formula & symmetry & functional & remark & CBM effective mass [m0] \\
\hline
rhombohedral GaCdSbTe & R3m, #160 & r2SCAN & doubtful: the gap is so narrow that the bands may be inverted & 0.02 \\
monoclinic Ag2KPO3S & Cm, #8 & PBEsol & - & 0.31 \\